Q: What does r2SCAN give for a complex of a F dopant on an O site and a Ge dopant on a Si site in low quartz (SiO2) (charge state -1)?
A: The Bader charge of O (mean over 2 atoms 3.4 Å from the defect's centre) is -1.62 e, the Bader charge of Si (one atom 3.5 Å from the defect's centre) is 3.26 e, the Bader charge of O (one atom 3.5 Å from the defect's centre) is -1.62 e, the Bader charge of Si (one atom 3.6 Å from the defect's centre) is 3.25 e, the Bader charge of Si (one atom 3.7 Å from the defect's centre) is 3.25 e and the Bader charge of Si (one atom 3.9 Å from the defect's centre) is 3.26 e.

Q: What does r2SCAN give for a complex of a Zr dopant on a Hf site and an O vacancy in baddeleyite-type HfO2 (0 charge state, on the oxygen site with 4 hafnium neighbors between 2.14 and 2.25 Å) (remark: the vacancy's electrons may be shared out unevenly)?
A: The Bader charge of O (one atom 2.1 Å from the defect's centre) is -1.31 e, the Bader charge of O (mean over 2 atoms 2.2 Å from the defect's centre) is -1.37 e, the Bader charge of O (one atom 2.5 Å from the defect's centre) is -1.29 e, the Bader charge of Hf (one atom 2.6 Å from the defect's centre) is 2.38 e, the Bader charge of Hf (one atom 2.7 Å from the defect's centre, the lower in value of 2 sorts there) is 2.43 e and the Bader charge of Hf (one atom 2.7 Å from the defect's centre, the higher in value of 2 sorts there) is 2.49 e.